Calculated properties

We ran r2SCAN-L on C4 Hf1 Si2 Ta1 (space group P3m1) and found that its volume per atom is 13 Å³/atom. We ran r2SCAN+D3(BJ) on Hf3 S4 Se1 Te1 (space group P3m1) ((0001) in-plane biaxial strain of +0.8%) and found that its volume per atom is 24 Å³/atom. When AgAlSe2O8 (space group C2/m) (at 6 GPa) is calculated with HLE17, the effective mass of electrons is 0.61 m_0. When Ge1 Pb1 Tm3 (space group Pm-3m) is calculated with PET-OMat-S (machine-learned potential), the K$_{0}$ is 54 GPa. We ran optPBE-vdW on Ga1 N2 Sb1 (space group P-3m1) and found that its volume per atom is 14 Å³/atom. We ran DFT-PBEsol on La3NbO7 (space group Pnma) (+1.2% biaxial strain in the (100) plane) (remark: doubtful) and found that its hole conductivity effective mass (directional harmonic mean) is 3.223 m_0. When Cd2 O5 U1 (space group C2/c) ((001) in-plane biaxial strain of +3%) is calculated with r2SCAN+D3(BJ), the calculated minimum direct band gap is 2.200 eV. When Np1 O1 Se1 (space group P4/nmm) is calculated with DFT-PBEsol (remark: doubtful), the calculated E$_{gap}$ is 0.0 eV.